Relaxed structures from a DFT study of an ordered monolayer of the carboxylic acid C7H5F9O2 (R-COOH → RCOO* + H*, R = 1H,1H,2H,2H-perfluorohexyl, H* on a surface anion) on bare rutile TiO2(110)

They can include metastable forms, forms that only their symmetry keeps from distorting, and reference structures, such as a clean host or a free molecule. Many lattices were held, and may come from another functional. Learned potentials proposed many of the starting structures, and made any amorphous part.

A slab (14 C, 18 F, 20 H, 69 O and 30 Ti atoms), relaxed in rev-vdW-DF2 with the first 45 atoms held:
151
Lattice="11.9034 8.7167 0 -3.8299 5.23 0 0 0 42" pbc="T T F"
H -3.136 5.734 1
H -0.756 7.477 1
H 1.625 9.221 1
H 4.006 10.964 1
H 6.386 12.707 1
H -0.01 4.998 1.433
H 2.371 6.741 1.433
O -1.346 6.812 1.391
H 4.751 8.485 1.433
O 1.035 8.555 1.391
H 7.132 10.228 1.433
O 3.415 10.299 1.391
O 5.796 12.042 1.391
H 9.513 11.971 1.433
O 8.177 13.785 1.391
O -1.915 2.615 2.001
O 0.466 4.358 2.001
O 2.846 6.102 2.001
O 5.227 7.845 2.001
O 7.608 9.588 2.001
Ti 0 0 3.27
Ti 2.381 1.743 3.27
O 0.441 1.895 3.27
Ti -0.725 3.487 3.27
Ti 4.761 3.487 3.27
O 2.821 3.639 3.27
O -1.89 5.078 3.27
Ti 1.656 5.23 3.27
Ti 7.142 5.23 3.27
O 5.202 5.382 3.27
O 0.491 6.821 3.27
Ti 4.037 6.973 3.27
Ti 9.523 6.973 3.27
O 7.583 7.125 3.27
O 2.871 8.565 3.27
Ti 6.417 8.717 3.27
O 9.964 8.869 3.27
O 5.252 10.308 3.27
Ti 8.798 10.46 3.27
O 7.633 12.052 3.27
O -1.915 2.615 4.538
O 0.466 4.358 4.538
O 2.846 6.102 4.538
O 5.227 7.845 4.538
O 7.608 9.588 4.538
O -3.81 5.219 5.306
O -1.41 6.973 5.306
O 0.944 8.697 5.318
O 3.346 10.461 5.323
O 5.691 12.182 5.318
O 0.04 2.446 6.538
O 2.422 4.187 6.545
O 4.8 5.938 6.53
Ti -2.586 6.112 6.465
O 3.291 7.983 6.545
Ti 2.154 9.593 6.511
Ti 6.859 13.041 6.485
Ti -1.908 2.604 6.638
Ti 0.481 4.332 6.58
O -1.458 4.506 6.554
Ti 2.875 6.09 6.582
O 0.916 6.242 6.571
O 7.181 7.683 6.583
Ti -0.204 7.847 6.594
Ti 5.237 7.849 6.622
O 9.574 9.433 6.555
O 5.68 9.737 6.584
Ti 4.504 11.326 6.627
O 8.069 11.488 6.559
Ti 7.622 9.588 6.677
O -3.807 5.227 7.849
O -1.458 6.955 7.869
O 0.953 8.723 7.881
O 3.307 10.431 7.879
O 5.735 12.218 7.877
O 0.478 4.306 8.536
O 2.891 6.079 8.532
O 5.196 7.817 8.537
O -1.893 2.62 8.569
O 7.656 9.615 8.559
Ti -3.816 5.225 9.632
Ti 1.691 5.187 9.672
O 0.522 6.788 9.74
O 2.825 3.624 9.833
Ti -1.406 6.926 9.783
O 7.596 7.119 9.767
Ti 0.964 8.694 9.813
O 5.272 10.308 9.792
Ti 3.351 10.449 9.834
O 5.209 5.349 9.95
Ti 4.163 7.009 9.947
Ti 9.534 6.981 9.85
O 0.467 1.862 9.983
Ti -0.792 3.381 9.955
O -1.901 5.075 9.976
O 2.869 8.561 9.973
Ti 6.461 8.735 9.959
O 10.019 8.865 9.963
O 7.646 12.09 9.989
Ti 8.782 10.441 10.053
O -1.898 2.61 11.142
O 0.482 4.417 11.144
O 5.263 7.849 11.097
O 7.603 9.553 11.131
O 2.809 6.097 11.151
H 0.054 5.049 11.759
O 7.392 5.483 11.843
H 2.34 6.701 11.763
O 9.199 6.838 11.863
O -1.119 7.1 11.85
O 0.686 8.461 11.879
C 3.429 2.783 12.39
C 8.186 6.3 12.427
H 0.916 3.019 12.994
H 5.903 7.364 13.172
H 3.087 4.502 13.541
C 2.936 3.417 13.668
F -1.356 3.962 13.798
C 7.859 6.692 13.848
C 1.471 3.07 13.943
H 5.878 5.788 13.982
C 6.333 6.789 14.008
H 8.355 7.65 14.056
F 0.851 5.359 14.203
F 3.914 8.307 14.349
H 1.377 2.091 14.43
H 3.595 3.108 14.497
H 4.453 11.166 14.531
C 0.783 4.099 14.803
F -3.546 5.007 14.896
C -0.731 3.777 15.006
C 5.933 7.477 15.289
F 6.453 8.76 15.342
F -0.85 2.457 15.352
F 3.848 6.334 15.374
C 4.382 7.598 15.433
F 1.762 9.077 15.791
F -1.184 5.937 15.939
F 1.377 4.222 16.041
C -3.048 4.48 16.038
C -1.488 4.607 16.088
F 8.477 11.903 16.123
F 6.415 6.805 16.396
C 3.841 8.288 16.725
C 2.282 8.379 16.834
F 4.317 9.567 16.781
F 1.716 7.154 16.853
F -3.571 5.158 17.084
F -1.084 4.204 17.324
F 4.274 7.602 17.821
F 1.963 9.022 17.977
